[DFT-LDA] rhombohedral Al3ZnLa2 [R-3m, No. 166]: electronic DOS in a window of about ±0.2 eV centered on the Fermi energy = 0.504 states/eV per atom, Hill shear modulus = 45.07 GPa, aggregate Young's modulus Y (VRH) = 112.1 GPa, stiffness matrix element C11 = 136.6 GPa, stiffness matrix element C12 = 36.31 GPa, stiffness matrix element C13 = 44.87 GPa
[DFT (r2SCAN)] Ga2AsP [Cm]: Hill shear modulus = 51.39 GPa, aggregate Young's modulus Y (VRH) = 126.9 GPa, highest Γ-point phonon frequency of the simulation cell = 356.7 cm-1, excess enthalpy over a mechanical mixture of P63mc GaAs and P63mc GaP = 8.375 meV/atom, Poisson's ratio νH in the Hill approximation = 0.235, theoretical Vickers hardness (Hv, empirical model) = 7.759 GPa